Calculated properties

Se in P3121 (+2% biaxial strain in the (0001) plane) was studied in PBE+D3(BJ), where its lowest optical phonon at the zone centre (negative if imaginary) equals 120.8 cm⁻¹.